Calculated properties

When OH on O-precovered Mo(110) (half monolayer, threefold hollows, 2×1 periodicity) (coverage 0.89 per nm², intact) is calculated with vdW-DF2, the shortest bond from adsorbate O to surface Mo is 2.16 Å.